| compound | functional | remark | D(0 K) [eV] |
|---|---|---|---|
| gas-phase dissociation Ti(OMe)3(OSiMe3)⁺ → Ti(OMe)3⁺ + OSiMe3 | ωB97M-V//ωB97X-D3(BJ) | not checked against measurements | 2.73 |